Simulation summary

formula, system, method, remark, "log10 of the equilibrium fractional coverage by the intact molecule at 250 °C, ignoring reactions"
amorphous HfO2 surface bearing 6.7 OH groups per nm², "trimethylindium adsorbed on a full inhibitor layer of butanethiol (bound by BuSH + OH* → C4H9S* + H2O; 3.3 per nm²), less one molecule per cell,, supercell area 1.19 nm², p_gas = 10 Pa", transition-state theory on HSE06-D3(BJ)//r2SCAN+rVV10, not checked against measurements; one patch of a glass that a learned potential made; with estimated vibrations, -4.0
amorphous SiO2 surface bearing 4.1 OH groups per nm², "dicarbonyl(cyclopentadienyl)(ethyl)ruthenium adsorbed on a full inhibitor layer of bis(dimethylamino)dimethylsilane (bound by SiMe2(NMe2)2 + H* → SiC4H12N* + C2H7N; 2.1 per nm²), less one molecule per cell,, supercell area 1.45 nm², p_gas = 10 Pa", transition-state theory on HSE06-D3(BJ)//r2SCAN+rVV10, not checked against measurements; one patch of a glass that a learned potential made; the reference layer relaxed to a lower form; the slab has a lower form; with estimated vibrations, -6.8
bare TiN(100), "tricarbonyl(trimethylenemethane)ruthenium adsorbed on a full inhibitor layer of phenol (bound by phenol → C6H5O* + ½ H2; 5.6 per nm²), less one molecule per cell,, 1.78 nm² cell, gas at 10 Pa", transition-state theory on optB88-vdW//r2SCAN+rVV10, not checked against measurements; with estimated vibrations, -5.7
bare Ru(0001), "RuO4 adsorbed on a full inhibitor layer of butanoic acid (bound by nPrCOOH → C4H7O2* + ½ H2; 6.3 per nm²), less one molecule per cell,, 1.57 nm² cell, gas at 10 Pa", transition-state theory on r2SCAN+rVV10, "not checked against measurements; it binds more strongly between the inhibitors; the adsorbed precursor is ionized, so this holds only at about one per cell; with estimated vibrations", -2.4